Simulation summary

| Compound | Space group | Case | Method | Remark | Lowest phonon resonance frequency (sharp or broad resonance) in the scattering phase shifts [THz] |
|---|---|---|---|---|---|
| cubic aluminium antimonide | - | antimony-site boron, charge state -2 | r2SCAN + T-matrix | not checked against measurements; the defect's scattering is probably a little low; a charged defect's resonance can depend on the cell's size | 3.1 |
| magnesium monoxide | Fm-3m, cubic | interstitial carbon atom, neutral defect with 2 unpaired electrons | r2SCAN + T-matrix | not checked against measurements; leaves out scattering by the defect's spin or reorientation | 5.1 |
| zinc-blende aluminum monophosphide | F-43m, cubic | phosphorus-site nitrogen, charge-neutral | HSE06 (partly with r2SCAN force constants) + T-matrix | not checked against measurements | 6.5 |
| carbon | Fd-3m, cubic | interstitial tungsten atom, charge-neutral | HSE06 (partly with r2SCAN force constants) + T-matrix | not checked against measurements; from a small supercell, whose images affect the defect strongly | 5.2 |
| β-gallium sesquioxide | - | gallium-site boron, neutral defect, B off-center at the tetrahedral Ga site | r2SCAN + T-matrix | not checked against measurements | 5.8 |
| ZnInGaO4 | R3m | B on Ga's site, ordered model, neutral | r2SCAN + T-matrix | not checked against measurements; the real, disordered material conducts heat much less well | 4.0 |
| c-diindium trioxide | - | indium-site gallium, In(S6) site, q = +2 | r2SCAN + T-matrix | not checked against measurements; the defect's scattering is probably a little low; a charged defect's resonance can depend on the cell's size; rough, as an atom is too loosely held to be harmonic | 2.1 |
| wurtzite gallium mononitride | P63mc, hexagonal | gallium-site molybdenum, q = +1, spin state 2S = 2 | HSE06 (partly with r2SCAN force constants) + T-matrix | not checked against measurements; the defect's scattering is probably a little low; a charged defect's resonance can depend on the cell's size; leaves out scattering by the defect's spin or reorientation; from a small supercell, whose images affect the defect strongly | 3.3 |
| wurtzite aluminium nitride | - | aluminum-site phosphorus, defect charge -2, P relaxes away from the ideal site | HSE06 (partly with r2SCAN force constants) + T-matrix | not checked against measurements; the defect's scattering is probably a little low; a charged defect's resonance can depend on the cell's size | 3.2 |
| corundum (aluminum(III) oxide) | - | aluminum-site iron, q = +1, spin state 2S = 2 | HSE06 (partly with r2SCAN force constants) + T-matrix | not checked against measurements; the defect's scattering is probably a little low; a charged defect's resonance can depend on the cell's size; leaves out scattering by the defect's spin or reorientation; the change in the bonds probably reaches beyond the atoms calculated | 8.6 |
| β-Si3N4 | P63/m | interstitial B, charge +1 | HSE06 (partly with r2SCAN force constants) + T-matrix | not checked against measurements; the defect's scattering is probably a little low; a charged defect's resonance can depend on the cell's size; this method makes the pure crystal's conductivity far too high | 5.2 |
| boron nitride | F-43m, cubic | boron-site iron, charge state +1 | HSE06 (partly with r2SCAN force constants) + T-matrix | not checked against measurements; the defect's scattering is probably a little low; a charged defect's resonance can depend on the cell's size; from a small supercell, whose images affect the defect strongly | 8.1 |
| zinc-blende ZnSe | F-43m | F on Se's site, charge +1, F relaxed off the site | r2SCAN + T-matrix | not checked against measurements; the defect's scattering is probably a little low; a charged defect's resonance can depend on the cell's size; rough, as a distortion around the defect is nearly unstable | 1.3 |